DFT results

Formula & System & Theory & Remark & Result \\
\hline
(101) surface of α-cristobalite SiO$_2$ with 4.9 Q³ silanols per nm² & reaction O-H* + TiCp(OMe)3 → O-Ti(C5H5)(OMe)2* + MeOH (first ligand exchange), lateral cell size 1.63 nm² & rev-vdW-DF2//r2SCAN+rVV10 & r2SCAN+rVV10 missed its lab check on barriers & activation barrier (from the adsorbed state) 0.49 eV; transition-state energy (relative to the separated reactants) -0.73 eV; reverse barrier (from the adsorbed products) 0.60 eV; overall barrier (largest rise from any state to a later one, desorption included) 0.63 eV \\
clean Si(111)-2×2 with adatoms & reaction SiF4(g) → SiF3* + F* (dissociative adsorption; SiF3 goes to the Si rest atom and F to the Si adatom) at an adatom and the nearest rest atom (bare Si and bare Si), lateral cell size 1.54 nm² & r2SCAN+rVV10 & this method missed its lab check on barriers & activation barrier (from the adsorbed state) 0.25 eV; transition-state energy (relative to the separated reactants) -0.03 eV; reverse barrier 1.71 eV; overall barrier (largest rise from any state to a later one) 0.25 eV \\
otherwise hydrogen-terminated Ge(110) surface & reaction GeH3Cl(g) → GeH3* + Cl* (dissociative adsorption) at two bonded surface atoms (bare Ge and bare Ge), lateral cell area of 1.36 nm² & rev-vdW-DF2//r2SCAN+rVV10 & r2SCAN+rVV10 missed its lab check on barriers & activation barrier (from the adsorbed state) 0.42 eV; transition-state energy (relative to the separated reactants) 0.04 eV; reverse barrier 1.65 eV; overall barrier (largest rise from any state to a later one) 0.42 eV \\
adsorbate-free m-HfO$_2$(-111) & ligand transfer O* + SOF2 → O-SOF* + F*, which hands F to a top Hf atom (originally bonded to 6 O), A = 1.31 nm² per surface cell & rev-vdW-DF2//r2SCAN+rVV10 & not checked against measurements & activation barrier (from the adsorbed state) 0.01 eV; transition-state energy (relative to the separated reactants) -0.88 eV; reverse barrier 1.38 eV; overall barrier (largest rise from any state to a later one) 0.01 eV \\
pristine anatase TiO$_2$(001) & etch step Cl2(g) → Cl (on 1 O and 1 Ti) + Cl (on 1 Ti), with the surface's Ti-O parted (Cl2 breaking its Cl-Cl bond), A = 1.28 nm² per surface cell & HSE06-D3(BJ)//r2SCAN+rVV10 & not checked against measurements; a higher saddle may lie on the way; a lower path may exist; the saddle covers only a later part of the step; the surface is metastable, as it has a lower form & activation barrier (from the start of the path) 0.15 eV; transition-state energy (relative to the separated reactants) -0.87 eV \\
(0001) surface of β-Si$_3$N$_4$ covered with NH$_2$ (6.0 nm⁻²) and NH (6.0 nm⁻²) & reaction N-H* + Ge(OMe)4 → N-Ge(OMe)3* + MeOH (first ligand exchange), lateral cell size 1.50 nm² & r2SCAN+rVV10 & this method missed its lab check on barriers & activation barrier (from the adsorbed state) 0.61 eV; transition-state energy (relative to the separated reactants) -0.28 eV; reverse barrier (from the adsorbed products) 0.48 eV; overall barrier (largest rise from any state to a later one, desorption included) 0.61 eV \\
hydroxylated α-Al2O3(0001), with 15.3 bridging OH per nm² & reaction O-H* + AlMe2Cl → O-AlMe2* + HCl (first ligand exchange), 1.37 nm² cell & RPBE//r2SCAN+rVV10 & r2SCAN+rVV10 missed its lab check on barriers; a lower path may exist; the saddle may be that of another motion & activation barrier (from the adsorbed state) 1.32 eV; transition-state energy (relative to the separated reactants) 0.66 eV; reverse barrier (from the adsorbed products) 0.26 eV; overall barrier (largest rise from any state to a later one, desorption included) 1.32 eV \\
otherwise H-capped (000-1) surface of the 4H polytype of SiC & reaction F* + H* → HF(g) (recombinative desorption) at two neighbouring top atoms (C-F and C-H), lateral cell size 0.98 nm² & HSE06-D3(BJ)//r2SCAN+rVV10 & r2SCAN+rVV10 missed its lab check on barriers; a spin crossing wasn't calculated; its electronic state is in doubt & activation barrier 3.27 eV; reverse barrier (from the adsorbed products) 0.84 eV; overall barrier (largest rise from any state to a later one, desorption included) 3.27 eV \\